Task: estimate the phonons alone in r2SCAN, at 300 K result for ReRh [Pmma, No. 51].
Answer: electron λ_mfp (300 K, r2SCAN) 12.5 nm

Task: estimate the phonons alone in r2SCAN, at 300 K result for HfNiCu2 [Pmmn, No. 59].
Answer: electron λ_mfp (300 K, r2SCAN) 7.2 nm

Q: What does phonons alone in r2SCAN, at 300 K give for Rh2As [Fm-3m, No. 225]?
A: The electron λ_mfp (300 K, r2SCAN) is 23.2 nm.

Q: What does phonons alone in r2SCAN, at 300 K give for γ-molybdenum monocarbide?
A: The electron λ_mfp (300 K, r2SCAN) is 22.5 nm.

Q: What does phonons alone in r2SCAN, at 300 K give for B2 ruthenium monoaluminide [Pm-3m, No. 221]?
A: The electron λ_mfp (300 K, r2SCAN) is 8.8 nm.

Q: What does phonons alone in r2SCAN, at 300 K give for YHf2N2 [R-3m, No. 166]?
A: The electron λ_mfp (300 K, r2SCAN) is 6.0 nm.